LDA+U run on MgCu2O3 (space group Pmmn, no. 59), Na(Cu) center, Na doping level: 25% finished: D(E) averaged from about 0.4 eV below to about 0.4 eV above E_F = 0.301 states/eV per atom
r2SCAN+SOC run on cubic Laves phase LaAl2 (space group Fd-3m) finished: D(E) averaged from about 0.4 eV below to about 0.4 eV above E_F = 0.553 states/eV per atom
PBEsol run on ScIn2Hf4N7 (space group C2/m, no. 12), Vac(N)[0] center (next to 6 Hf), 28-atom supercell finished: D(E) averaged from about 0.4 eV below to about 0.4 eV above E_F = 0.280 states/eV per atom
PBEsol run on Sr2Rh5Zn5 (space group Pmmm), Eu substituting for Sr (next to 12 Rh and 6 Zn), 1 in 4 finished: D(E) averaged from about 0.4 eV below to about 0.4 eV above E_F = 0.936 states/eV per atom, electron spin polarization in an energy window around E_F = 34.29 %, net spin magnetisation per cell = 6.724 μ_B, largest atomic spin magnetic moment = 6.630 μ_B
r2SCAN run on FePd7 (space group I4/mmm, no. 139) finished: D(E) averaged from about 0.4 eV below to about 0.4 eV above E_F = 0.874 states/eV per atom, electron spin polarization in an energy window around E_F = -34.02 %, largest atomic spin magnetic moment = 3.600 μ_B
rVV10 run on Hf3Zr2S8Te2 (space group P-3m1), P substituting for S (site 1 of 4), 1 in 32 finished: D(E) averaged from about 0.4 eV below to about 0.4 eV above E_F = 0.208 states/eV per atom
rev-vdW-DF2 run on tantalum disulphide (space group R-3m, no. 166), Zn(Ta) center, Zn doping level: 25% finished: D(E) averaged from about 0.4 eV below to about 0.4 eV above E_F = 0.576 states/eV per atom
r2SCAN run on Nb3WMo2Co7 (space group R3m) (remark: doubtful: the average over energy may be far from the value at the Fermi level itself, and can even change the other way) finished: D(E) averaged from about 0.4 eV below to about 0.4 eV above E_F = 1.163 states/eV per atom